Computed values

RbNa2Au3Bi2 [R-3m] by SOGGA11 => elastic constant C44 17.66 GPa, Poisson's ratio (Hill average) 0.249, longitudinal speed of sound in a polycrystal 2.239 km/s, transverse speed of sound in a polycrystal 1.295 km/s, elastic Debye temperature 138.4 K